hydroxylated (1̄11) surface of monoclinic HfO₂ with terminal and bridging OH coverages of 2.3 and 2.3 nm⁻², respectively, tricarbonyl(trimethylenemethane)ruthenium adsorbed on a full inhibitor layer of (dimethylamino)trimethylsilane (bound by SiMe3(NMe2) + H* → SiC3H9* + C2H7N; 3.1 per nm²), less one molecule per cell,, 1.31 nm² supercell | r2SCAN+rVV10 (remark: the reference layer relaxed to a lower form) | minimum O(molecule)–Hf(surface) distance 2.49 Å | z-position of the precursor Ru relative to the top heavy atom of the undisturbed layer 0.0 Å | net QTAIM (Bader) charge of the adsorbed species -0.01 e